With PBEsol on HSE06 geometries, we obtain for the Mn-As pair (MnGa–AsN) in GaN (charge +2, spin 1, about C3v symmetry, nucleus: Mn with 3 N at 1.80 to 1.81 Å and 1 As at 2.23 Å, part of the defect and with the most spin) a net spin on the atom (in its Voronoi cell) of 1.840 electrons.
Calculations on the reaction Si-H* + Cu(hfac)2 → Si-Cu(hfac)* + Hhfac (ligand exchange on a hydrogen-ended surface) on dimerized Si(100)-(2×1), θ(H) = 1 ML, one H on every dimer atom (1.18 nm² cell) with RPBE//r2SCAN+rVV10 (remark: not checked against measurements; crowded by its periodic images) yield an activation barrier (from the adsorbed state) of 1.20 eV, a transition-state energy (relative to the separated reactants) of 1.81 eV and a reverse barrier (from the adsorbed products) of 0.87 eV.
With HSE06 hybrid DFT, we obtain for substitutional Au on the Al site (AuAl) in AlN (charge 0, spin 1, about C1 symmetry, nucleus: Al with 4 N at 1.87 to 1.90 Å, 3.14 Å from the atom with the most spin) a quadrupole coupling eQVzz/h of ²⁷Al of 3.10 MHz, a field-gradient asymmetry η of 0.39, a net spin on the atom (in its Voronoi cell) of 0.001 electrons, a net s spin on the atom (in its PAW sphere) of -0.001 electrons, a net p spin on the atom (in its PAW sphere) of -0.002 electrons and a net d spin on the atom (in its PAW sphere) of 0.002 electrons.
Calculations on a Zn atom (bonded to 4 O; 2.61 Å from the defect) at interstitial H (charge +1; as a hydroxyl; nearest metals Zn at 2.5 Å, Ga at 2.5 Å, Zn at 2.6 Å, Zn at 2.9 Å and Zn at 3.1 Å) in amorphous gallium-zinc oxide (1:2 Ga:Zn) with r2SCAN meta-GGA (remark: not checked against measurements; a learned potential made the glass; without the cell's charged background, about 0.2 eV higher per unit of positive charge; with the core hole its sign may differ) yield an initial-state Zn 1s binding-energy shift (relative to its element's mean in the defect-free film) of -0.27 eV and an initial-state Zn 1s binding-energy shift (relative to the same atom without the defect) of 0.56 eV.
Calculations on polar Pca2₁ Hf0.5Zr0.5O2 with cation-site Sc and anion-site F fractions of 3.12% and 1.56% respectively (stress-free, one quasi-random Zr16Hf15ScO63F cell, uniform polarization reversal through the tetragonal structure) with r2SCAN+rVV10 (remark: this method missed its lab check; real films switch at far lower fields) yield an intrinsic coercive field from the path's steepest slope (forward) of 15.0 MV/cm and an intrinsic coercive field from the path's steepest slope (backward) of 14.4 MV/cm.
With harmonic transition-state theory on optB88-vdW//rev-vdW-DF2, we obtain for HCOOH* → COOH* + H* on EtCp-precovered Ir(111) (1.2 EtCp/nm²) (1.61 nm² cell) (remark: the same calculation in rev-vdW-DF2 missed its lab check on clean surfaces' barriers; any barrier to entering the layer is left out) a log10 of the reaction probability per collision from the gas (300 °C, if the layer doesn't block it) of -4.2.
With r2SCAN on HSE06 geometries, we obtain for Ir on Ti's site in tetragonal SrTiO3 (space group I4/mcm) (charge +2, spin 3/2, about C1 symmetry, nucleus: O with 2 Ti at 1.87 to 2.05 Å and 2 Sr at 2.67 to 2.69 Å, 4.28 Å from the atom with the most spin, mean of 2 alike) (remark: some of the distortion may be the host's own; in a test radical the isotropic part was over 25% off the all-electron value) an isotropic ¹⁷O hyperfine coupling a of -0.70 MHz and an axial ¹⁷O hyperfine coupling b (A∥ = a + 2b) of -0.75 MHz.
Calculations on randomly distributed substitutional Zr on Mo sites in Mo (space group Im-3m, no. 229) (12.0 per 100 lattice sites) with DFT (PBEsol) yield a density of states at the Fermi level of 0.55 states/(eV atom).
Calculations on the band of the O-H stretch of weakly hydrogen-bonded OH bonded to Ru and Si (one mode per cell) at the reacting site after the step Ru(chd)(CO)3 → Ru(chd)(CO)2* + CO (chd = 1,3-cyclohexadiene) on SiO2(101) (α-cristobalite, 4.9 single silanols/nm²) (1.6 nm² cell) with r2SCAN+rVV10 (remark: such values missed their lab check in r2SCAN+rVV10; the product may have lower forms) yield a harmonic wavenumber of 3674 cm-1 and a harmonic wavenumber with D in place of H of 2676 cm-1.
Calculations on bulk GaP (F-43m) in which 3.12% of the phosphorus sites are occupied by sulfur (impurity density 7.7×10²⁰ cm⁻³) (periodic array of neutral dopants, at the undoped r2SCAN lattice, no spin-orbit coupling) with r2SCAN meta-GGA (remark: not checked against measurements) yield a Fermi level above the conduction band edge (undoped host with as many electrons in rigid bands) of 0.215 eV and a density of states at the Fermi level (undoped host with as many electrons in rigid bands) of 6.6e+21 per eV per cm³.
Calculations on gaseous SbCl2(NCO) (name: dichloro(isocyanato)antimony) with binary-encounter-Bethe (BEB) theory on G0W0 levels//ωB97X-D3(BJ) (remark: this method missed its lab check) yield a peak total electron-impact ionization cross section of 15.2 Å².
With r2SCAN meta-GGA, we obtain for interstitial H near the interface of orthorhombic Hf0.5Zr0.5O2(100) on amorphous Al2O3 (5.4 Å into the amorphous Al2O3 from interface 2, bonded to 1 O at charge +1, bonded to 2 Al at charge -1) (remark: one site in one model; shallow levels aren't counted; its depth differs with its charge) a stable charge with the Fermi level at the VBM of orthorhombic Hf0.5Zr0.5O2 of 1 e and a stable charge with the Fermi level at the CBM of orthorhombic Hf0.5Zr0.5O2 of -1 e.
Calculations on an O atom (bonded to 3 In and 1 Ga at 1.86 to 2.61 Å) in amorphous indium gallium zinc oxide with an atomic ratio of In:Ga:Zn = 10:1:1 (defect-free, quenched sample 5) with HSE06 on r2SCAN geometries (remark: such values missed their lab check; a learned potential made the glass) yield a quadrupole coupling C_Q of ¹⁷O of 2.68 MHz.
Calculations on the aqueous reaction between the F⁻ anion and SiF3-CH2CH2SiH3 (a cluster analogue of SiC or SiCO) that breaks the Si–C linkage (3 further explicit waters, etchant at 1 mol/L, associative path) with ωB97M-V/C-PCM//B3LYP-D4 (remark: this method missed its lab check) yield a Gibbs energy barrier at 25 °C (largest rise from the reactants or any minimum reached first, even off the path) of 117.9 kJ/mol and a log10 of the Eyring rate per bond in s⁻¹ (25 °C, 1 mol/L of etchant) of -7.9.
With DD-PBE0 on HSE06 geometries, we obtain for the Nb-Ga pair (NbZr–GaZr) in monoclinic ZrO2 (charge +1, spin 1/2, about C1 symmetry, nucleus: Zr with 7 O at 2.04 to 2.27 Å, 2.27 Å from the atom with the most spin) (remark: a lower, rearranged state exists; the isotropic part lacks core polarization) an axial ⁹¹Zr hyperfine coupling b (A∥ = a + 2b) of 0.60 MHz.
With r2SCAN+rVV10//rev-vdW-DF2, we obtain for NH3* + O* → NH2* + OH* on Al/Cu-terminated θ-CuAl2(101) (remark: not checked against measurements) a reaction energy (each species adsorbed separately) of 0.24 eV.
Calculations on an individual Zn adatom at the Rh(111) B-step with triangular microfacets with transition-state theory on RPBE with PBEsol's prefactor (remark: the same calculation in r2SCAN+rVV10 missed its lab check on barriers; the prefactor is assumed, and may be tenfold off) yield a rate per path of descending the step by exchange (25 °C) of 60 s⁻¹, a rate per path of descending the step by exchange (100 °C) of 7800 s⁻¹, a rate per path of descending the step by exchange (250 °C) of 2e+06 s⁻¹ and a rate per path of descending the step by exchange (400 °C) of 4.3e+07 s⁻¹.
With HSE06 on r2SCAN geometries, we obtain for an O atom (bonded to 2 In and 1 Ga; 3.59 Å from the defect) at an O vacancy (charge +2; the missing O was bonded to 1 In and 2 Ga; nearest metals Ga at 1.9 Å, Ga at 2.1 Å, In at 2.1 Å, In at 3.3 Å and Ga at 3.5 Å) in amorphous indium gallium zinc oxide with an atomic ratio of In:Ga:Zn = 3:2:1 (remark: such values missed their lab check; a learned potential made the glass; includes a lasting rearrangement of the glass; the sign means little, as η is near 1) a quadrupole coupling C_Q of ¹⁷O of 4.17 MHz.
With r2SCAN on r2SCAN+rVV10 geometries, we obtain for a surface Zn atom (bonded to O and 2 F, and to O of the adsorbate; 0.3 Å below the adsorbate-free surface's top heavy atom) beside intact adsorbed acetylacetone (enol) on fluorinated wurtzite-phase ZnO(10-10) carrying 11.9 F/nm² (coverage 0.75 per nm²) (remark: the surface is metastable, as it has a lower form; at best metastable, as a reacted form is lower; a bond of the surface opens) a Bader charge of Zn (ground state) of 1.41 e and a Bader charge of Zn (with the core hole, counting its charge) of 2.02 e.
With HSE06 hybrid DFT, we obtain for P on Cd's site in Mg3CdTe4 (space group P-43m) (an ordered alloy, with the pure elements as reservoirs) (remark: not checked against measurements) a formation energy with Fermi level in mid gap of 3.31 eV, a most stable charge with Fermi level in mid gap of 1 e, a formation energy with Fermi level at valence band top (charge +2) of 1.71 eV, a formation energy with Fermi level at valence band top (charge +1) of 1.94 eV, a formation energy with Fermi level at valence band top (charge 0) of 3.45 eV and a formation energy with Fermi level at valence band top (charge -1) of 4.97 eV.
With r2SCAN with half a core hole, we obtain for an O atom (neighbours Ga at 1.87 Å (which has 4 O), Ga at 1.89 Å (4 O), Ga at 2.15 Å (5 O)) in amorphous gallium-zinc oxide (2:1 Ga:Zn) (defect-free, quenched sample 5, 1 eV broadening, energy scale calibrated to ZnO's measured peak) (remark: not checked against measurements; a learned potential made the glass) a peak cross-section of the O K-edge absorption (1st of 3 peaks) of 1.05 Mb, a peak cross-section of the O K-edge absorption (2nd of 3 peaks) of 1.26 Mb and a peak cross-section of the O K-edge absorption (3rd of 3 peaks) of 0.91 Mb.
With PBEsol ΔSCF on r2SCAN+rVV10 geometries, we obtain for a surface O atom (bonded to 2 Al, and to Ga of the adsorbate; level with the adsorbate-free surface's top heavy atom; one of 2 alike) beside the adsorbed product of the step O-H* + O-GaMe2* → (O)2GaMe* + CH4 (earlier: GaMe3 binds at O-H and loses Me as CH4) on hydroxylated (0001) surface of α-Al2O3 with a bridging OH density of 15.3 nm⁻² (coverage 0.73 per nm²) (remark: its lab check passed, but had no case like this; the product may have lower forms) a core-level O 1s binding energy (from the vacuum level of the adsorbate-free surface, calibrated to one measured line) of 534.15 eV and a core-level O 1s binding-energy shift (relative to the substrate's own line) of -0.19 eV.
With HISS + one-dimensional multiphonon theory with HSE06 coupling, we obtain for K on Ga's site in beta-Ga2O3 (space group C2/m) (on the Ga site with 6 O neighbours at a mean 2.00 Å, net spin 1 μB at charge -1 and 0 μB at charge -2) (remark: one charge is never the lowest (negative U); the host also self-traps holes; from an extrapolated curve; near or past the s-wave limit, so it only shows fast capture; such values missed their lab check badly, and real capture can be far faster) a direct multiphonon capture cross-section at 300 K (hole capture at charge -2) of 4.4e-15 cm².
With rev-vdW-DF2, we obtain for the band of the rock of CH3 bonded to N (mixed with the N-C stretch of CH2 bonded to C and N; the higher in wavenumber of 2 such; 2 modes per cell) at the reacting site after the step Ge-H* + Hf(NEtMe)4 → Ge-Hf(NEtMe)3* + HNEtMe on 2×1-reconstructed (100) face of germanium with one hydrogen atom chemisorbed on every dimer atom (1.3 nm² cell) (remark: not checked against measurements; the product may have lower forms) an infrared intensity (per cell, field normal to the surface) of 7.8 km/mol.
Calculations on RuCl2(CO)3* + AlCl2* -> RuCl(CO)3* + AlCl3* on Al/Ru-terminated RuAl (110) with rev-vdW-DF2 (remark: the saddle has no imaginary mode on a rigid slab) yield a Ru-Cl distance in the transition state (breaking bond) of 2.65 Å, a Cl-Al distance in the transition state (forming bond) of 2.86 Å, a net Bader charge on the adsorbate in the transition state of -1.77 e and a zero-point correction to the forward barrier of -0.01 eV.
With r2SCAN+rVV10 with HSE06 band edges, we obtain for substitutional P on the S site (PS) in stibnite Sb2S3 (space group Pnma, no. 62) (on the 4c site with 3 Sb neighbours at a mean 2.72 Å) (remark: an unsure finite-size correction; this method missed its lab check) a transition level above valence band (+5/-1) of 0.66 eV and a transition level below conduction band (+5/-1) of 1.16 eV.
With rev-vdW-DF2, we obtain for the band of the antisymmetric N-C stretch of CH3 bonded to N (2 modes per cell) at the reacting site after the step N-H* + SiMe2(NMe2)2 → N-SiMe(NMe2)2* + CH4 on β-Si3N4(0001) functionalized with NH2 at 6.0/nm² and NH at 6.0/nm² (1.5 nm² cell) (remark: not checked against measurements; the product may have lower forms) an infrared intensity (per cell, field normal to the surface) of 33 km/mol.
Calculations on the La-F pair (LaZr–FO) in ordered Hf0.5Zr0.5O2 (space group Pc, no. 7) (polar orthorhombic phase, Hf and Zr in alternate (001) planes, charge -1, spin 1/2, on the O site with 1 Hf and 2 Zr at a mean 2.11 Å, about C1 symmetry, nucleus: Zr with 7 O at 2.07 to 2.22 Å, 3.3 Å from the atom with the most spin) with PBEsol on HSE06 geometries (remark: hardly checked against measurements for such a metal; this charge is never the stable one; much of the isotropic part may be the PAW potential's error; the isotropic part is numerically unsure by about 3 MHz; the orbital term is left out, and may be large; the isotropic part lacks core polarization) yield an isotropic ⁹¹Zr hyperfine coupling a of 20.7 MHz.
Calculations on AlP (F-43m) with O on 6.25% of the P sites (1.5×10²¹ cm⁻³) (periodic array of neutral dopants, at the undoped r2SCAN lattice, site symmetry 3m, no spin-orbit coupling) with r2SCAN meta-GGA (remark: not checked against measurements; other states lie between the host-like edges) yield a theoretical change in the band gap on doping (between the host-like band edges) of 0.094 eV.
Calculations on Zn migration by the interstitial mechanism in zinc-blende AlAs (space group F-43m) (path: the lowest for long-range travel, charge 0) with HSE06 hybrid DFT (remark: a rival form or path lies close; not checked against measurements) yield a lowest principal value of the saddle's elastic dipole less the ground state's orientation average (positive if it expands the crystal) of -6.7 eV, a middle principal value of the saddle's elastic dipole less the ground state's orientation average (positive if it expands the crystal) of 5.6 eV and a highest principal value of the saddle's elastic dipole less the ground state's orientation average (positive if it expands the crystal) of 5.6 eV.
Calculations on the Si-Mg pair (SiC–MgSi) in 4H-SiC (on the quasi-cubic site of C and the quasi-cubic site of Si, net spin 1 μB at charge -1 and 0 μB at charge -2) with r2SCAN meta-GGA (remark: the pair isn't bound at some charges; such energies were too low in their lab check) yield a vertical emission energy if radiative (electron capture at charge -1) of 0.28 eV, a vertical photoionization energy (electron release from charge -2) of 0.89 eV, a vertical emission energy if radiative (hole capture at charge -2) of 1.72 eV and a vertical photoionization energy (hole release from charge -1) of 2.33 eV.
With rev-vdW-DF2, we obtain for an ordered monolayer of the aminosilane C16H37NSi (O-H* + R-SiMe2(NMe2) → O-SiMe2R* + HNMe2, R = dodecyl) on hydroxylated rutile SnO2(110), with 4.7 terminal OH and 4.7 bridging OH per nm² (2.33 molecules per nm², 1 per cell) (remark: not checked against measurements; sensitive to the slab's thickness) a reaction energy per molecule (from the uncoated surface and the gas, negative if favourable) of -1.49 eV and a reaction energy per area (from the uncoated surface and the gas, negative if favourable) of -3.5 eV/nm².